DFT results

We ran PET-MAD-S 1.6 (machine-learned potential) on orthorhombic Mo₄Ta in Fmmm and found that its E_form is 0.0 eV/atom. When Ag5Cu2Al5 in P3m1 is calculated with optB88-vdW, the cell volume per atom is 16 Å^3/atom. We ran GGA-PBE on hexagonal SnO₂ in P6₃22 and found that its D_calc is 3.351 g/cm3, its mean distance to the closest neighbouring atom is 1.951 Å, its cell parameter a is 5.765 Å, its unit-cell parameter c is 10.38 Å and its average distance from the Sn site to its 4 nearest neighbors is 1.959 Å. When SnO2 (P42/mnm) is measured, the density is 7 g/cm³ (288 to 298 K). We ran HSE on a freestanding sheet of MoS₂ and found that its E_vac − E_CBM is 4.0 eV. When BiSe in P21/c is calculated with r²SCAN+D3(BJ), the calculated electronic band gap is 0.0 eV. We ran GGA-PBEsol on orthorhombic Ni₈PtFe₃ in Pmmm (under biaxial strain of +3% in the (100) plane) and found that its net spin moment is 1.2 Bohr magnetons per atom. We ran PET-OMat-S (machine-learned potential) on cubic Te in Pm3̄m and found that its bulk elastic modulus is 43 GPa. Experimentally, Te (P3121) has a bulk modulus of 23 GPa (298 K, isothermal). When trigonal GaCuO₂ in P3m1 is calculated with r²SCAN (remark: doubtful: it includes the strain energy of another functional's geometry), the E_form is -1.2 eV/atom. When GaN (under biaxial strain of -1.2% in the (112̄0) plane) is calculated with GGA-PBEsol (remark: doubtful), the mean in-plane stress (negative in compression) is -4.960 GPa. When orthorhombic Al₂TlKF₈ in Cmmm is calculated with GGA-PBEsol, the D_calc is 4.629 g/cm3, the mean distance to the closest neighbouring atom is 1.980 Å, the cell parameter a is 7.178 Å, the b-axis lattice constant is 7.179 Å, the unit-cell parameter c is 6.257 Å and the average distance from the Tl site to its 8 nearest neighbors is 2.873 Å. When a freestanding sheet of TaMoSe₄ is calculated with LDA (VWN), the density of electronic states g(E) within roughly 0.2 eV on either side of the Fermi level is 0.593 states/eV per atom. When tetragonal FeP₂F₁₂ in I4̄2d is calculated with PBE+U, the net spin moment is 0.3 Bohr magnetons per atom.